Calculated properties

Formula	Space group	System	Method	Remark	Isotropic ²⁷Al hyperfine coupling a [MHz]	Axial ²⁷Al hyperfine coupling b (A∥ = a + 2b) [MHz]
AlN (aluminum nitride)	-	oxygen atom occupying a nitrogen lattice site paired with a germanium atom occupying an aluminum lattice site, charge +1, spin 1/2, about Cs symmetry, nucleus: Al with 4 N at 1.87 to 1.90 Å, 6.31 Å from the atom with the most spin, mean of 2 alike	DD-PBE0 on HSE06 geometries	this charge is never the stable one; rough, as it's sensitive to the k-mesh; the isotropic part lacks core polarization	6.23	-0.15
α-Al2O3	R-3c	Li on Al's site, charge -1, spin 1/2, about C1 symmetry, nucleus: Al with 6 O at 1.86 to 1.95 Å, 1.92 Å from the atom with the most spin	PBEsol on HSE06 geometries	the isotropic part lacks core polarization	-13.3	0.66